Q: What does DFT-PBEsol give for C on N's site in a stack of amorphous HfO2 between TiN(001) electrodes with 5.2 more O per nm² (in the electrode's outer plane at interface 1, at a site bonded to 1 Hf + 5 Ti, 8.6×10¹³ per cm²) (remark: one site in one model)?
A: The Bader charge on C is -1.70 e.